{"formula": "LaF3(0001)", "case": "reaction La* + 3 F* + 2 Htfac(g) → La vacancy + LaF(tfac)2(g) + 2 HF(g) (tfac = trifluoroacetylacetonate) at a top La atom (originally bonded to 9 F), 1.33 nm² surface cell", "xc": "rev-vdW-DF2//r2SCAN+rVV10", "remark": "r2SCAN+rVV10 missed its lab check on which materials etch", "overall reaction energy per atom removed [eV]": 4.76}
{"formula": "β-ZrF4(100) with one added ZrF4 unit", "case": "reaction Zr* + 4 F* + PEt3(g) → ZrF4(PEt3)(g) at the added Zr atom (originally bonded to 6 F), 1.54 nm² cell", "xc": "HSE06-D3(BJ)//r2SCAN+rVV10", "remark": "not checked against measurements", "overall reaction energy per atom removed [eV]": 0.65}
{"formula": "CdF2(111)", "case": "reaction Cd* + 2 F* + CO(g) → Cd vacancy + CdF2(CO)(g) at a top Cd atom (originally bonded to 7 F), 1.50 nm² surface cell", "xc": "HSE06-D3(BJ)//r2SCAN+rVV10", "remark": "not checked against measurements", "overall reaction energy per atom removed [eV]": 4.01}
{"formula": "CaF2(111)", "case": "reaction Ca* + 2 F* + CO(g) → Ca vacancy + CaF2(CO)(g) at a top Ca atom (originally bonded to 7 F), 1.52 nm² surface cell", "xc": "RPBE//r2SCAN+rVV10", "remark": "not checked against measurements", "overall reaction energy per atom removed [eV]": 4.50}
{"formula": "ZnF2(110)", "case": "reaction Zn* + 2 F* + 2 Htfac(g) → Zn vacancy + Zn(tfac)2(g) + 2 HF(g) (tfac = trifluoroacetylacetonate) at a top Zn atom (originally bonded to 5 F), 1.65 nm² cell", "xc": "rev-vdW-DF2//r2SCAN+rVV10", "remark": "r2SCAN+rVV10 missed its lab check on which materials etch", "overall reaction energy per atom removed [eV]": 2.25}
{"formula": "surface-fluorinated monoclinic HfO2(-111) (F coverage: 18.3 atoms/nm²)", "case": "reaction Hf* + 4 F* + 2 NH3(g) → Hf vacancy + HfF2(NH2)2(g) + 2 HF(g) at a top Hf atom (originally bonded to 6 F; already out on the surface, 6.3 Å from its lattice site), after surface restructuring, in a cell of 1.31 nm²", "xc": "r2SCAN+rVV10", "remark": "this method missed its lab check on which materials etch; the surface has many rebuilt forms, and lower ones may exist; the surface is metastable, as it has a lower form", "overall reaction energy per atom removed [eV]": 5.01}
{"formula": "CuCl(110)", "case": "reaction Cu* + Cl* + CH3CN(g) → Cu vacancy + CuCl(CH3CN)(g) at a top Cu atom (originally bonded to 3 Cl), 1.60 nm² surface cell", "xc": "rev-vdW-DF2//r2SCAN+rVV10", "remark": "not checked against measurements; the whole slab distorted, so it may not be the real surface", "overall reaction energy per atom removed [eV]": 0.58}
{"formula": "SnF4(001)", "case": "reaction Sn* + 4 F* + 2 CH3COOH(g) → Sn vacancy + SnF2(CH3COO)2(g) + 2 HF(g) at a top Sn atom (originally bonded to 6 F), 1.65 nm² surface cell", "xc": "rev-vdW-DF2//r2SCAN+rVV10", "remark": "r2SCAN+rVV10 missed its lab check on which materials etch", "overall reaction energy per atom removed [eV]": 2.65}